Computed values

DFT-r2SCAN run on amorphous InGaZnO4 (cooled at 3 K/ps), O atom (bonded to 1 In and 3 Zn; 3.22 Å from the defect) at interstitial H (charge -1; as H on metal; nearest metals Zn at 1.8 Å, In at 2.0 Å, Zn at 2.1 Å, Ga at 3.1 Å and Ga at 3.4 Å) (remark: such values missed their lab check; a learned potential made the glass; usually not the lowest form at this charge; includes a lasting rearrangement of the glass) finished: ¹⁷O NMR quadrupolar coupling parameter C_Q = -0.97 MHz, EFG asymmetry parameter η = 0.78
LAK on r2SCAN geometries run on am-In2O3, O atom (bonded to 4 In at 2.05 to 2.23 Å), no defects, quench #4 (remark: such values missed their lab check; a learned potential made the glass; the sign means little, as η is near 1) finished: ¹⁷O NMR quadrupolar coupling parameter C_Q = 1.75 MHz
LAK on r2SCAN geometries run on a-InGaZnO (In:Ga:Zn = 1:3:2), O atom (bonded to 2 Ga and 1 Zn; 2.87 Å from the defect) at an O vacancy (charge 0; the missing O was bonded to 2 Ga and 1 Zn; nearest metals Ga at 1.5 Å, Ga at 1.8 Å, Zn at 2.7 Å, Ga at 3.4 Å and Zn at 3.5 Å) (remark: such values missed their lab check; a learned potential made the glass; the sign means little, as η is near 1) finished: ¹⁷O NMR quadrupolar coupling parameter C_Q = 3.60 MHz
DFT-r2SCAN run on a-InGaZnO (In:Ga:Zn = 4:2:3), O atom (bonded to 2 In and 1 Zn; 3.29 Å from the defect) at an O vacancy (charge +2; the missing O was bonded to 1 In, 1 Ga and 1 Zn; nearest metals Zn at 2.2 Å, In at 2.2 Å, Ga at 2.3 Å, Zn at 3.3 Å and In at 3.4 Å) (remark: such values missed their lab check; a learned potential made the glass) finished: ¹⁷O NMR quadrupolar coupling parameter C_Q = 4.89 MHz, EFG asymmetry parameter η = 0.68
LAK on r2SCAN geometries run on a-InGaZnO (In:Ga:Zn = 1:1:2), O atom (bonded to 1 In, 1 Ga and 1 Zn; 3.45 Å from the defect) at interstitial H (charge +1; as a hydroxyl; nearest metals Zn at 2.3 Å, Zn at 2.5 Å, Ga at 2.5 Å, In at 2.9 Å and Ga at 3.0 Å) (remark: such values missed their lab check; a learned potential made the glass) finished: ¹⁷O NMR quadrupolar coupling parameter C_Q = 4.53 MHz
LAK on r2SCAN geometries run on a-InGaZnO (In:Ga:Zn = 4:1:1), O atom (bonded to 3 In; 2.35 Å from the defect) at an O vacancy holding two H (charge 0; as two H on metals; the missing O was bonded to 4 In; nearest metals In at 2.2 Å, In at 2.2 Å, In at 2.2 Å, In at 2.3 Å and In at 3.7 Å) (remark: such values missed their lab check; a learned potential made the glass; includes a lasting rearrangement of the glass) finished: ¹⁷O NMR quadrupolar coupling parameter C_Q = 5.57 MHz
LAK on r2SCAN geometries run on a-InZnO (In:Zn = 1:3), O atom (bonded to 2 In and 2 Zn at 1.92 to 2.24 Å), no defects, quench #2 (remark: such values missed their lab check; a learned potential made the glass) finished: ¹⁷O NMR quadrupolar coupling parameter C_Q = 1.88 MHz
r2SCAN with semicore states run on amorphous In-Zn oxide (In:Zn = 1:1), O atom (bonded to 3 In and 1 Zn at 2.05 to 2.28 Å), defect-free, quenched sample 4 (remark: such values missed their lab check; a learned potential made the glass) finished: ¹⁷O NMR quadrupolar coupling parameter C_Q = -1.36 MHz
DFT-r2SCAN run on a-InGaZnO (In:Ga:Zn = 3:1:1), O atom (bonded to 2 In and 1 Ga at 1.82 to 2.09 Å), no defects, quench #4 (remark: such values missed their lab check; a learned potential made the glass) finished: ¹⁷O NMR quadrupolar coupling parameter C_Q = 5.26 MHz, EFG asymmetry parameter η = 0.65
HSE06 on r2SCAN geometries run on a-InGaZnO (In:Ga:Zn = 5:1:6), O atom (bonded to 1 In, 1 Ga and 2 Zn; 3.58 Å from the defect) at an O vacancy holding one H (charge +1; as H on metal; the missing O was bonded to 2 In and 2 Zn; nearest metals Zn at 1.9 Å, In at 2.0 Å, In at 2.2 Å, Zn at 2.4 Å and Zn at 3.0 Å) (remark: such values missed their lab check; a learned potential made the glass) finished: ¹⁷O NMR quadrupolar coupling parameter C_Q = -2.26 MHz
HSE06 on r2SCAN geometries run on a-GaZnO (Ga:Zn = 5:1), O atom (bonded to 3 Ga; 3.42 Å from the defect) (the lower in coupling of 2 such) at an O vacancy holding one H (charge +1; as H on metal; the missing O was bonded to 2 Ga and 1 Zn; nearest metals Ga at 1.9 Å, Ga at 2.0 Å, Ga at 3.2 Å, Ga at 3.3 Å and Zn at 3.5 Å) (remark: such values missed their lab check; a learned potential made the glass) finished: ¹⁷O NMR quadrupolar coupling parameter C_Q = 5.61 MHz
LAK on r2SCAN geometries run on a-InGaZnO (In:Ga:Zn = 3:1:2), O atom (bonded to 3 In and 1 Zn; to 2 In and 1 Zn without the defect; 3.56 Å from the defect) at interstitial H (charge -1; as a hydroxyl; nearest metals Zn at 2.3 Å, In at 2.4 Å, In at 2.7 Å, In at 2.8 Å and In at 3.0 Å) (remark: such values missed their lab check; a learned potential made the glass; metals trap two of the electrons, and in HSE06 such forms are almost never as stable as charge +1; includes a lasting rearrangement of the glass; the sign means little, as η is near 1) finished: ¹⁷O NMR quadrupolar coupling parameter C_Q = -1.51 MHz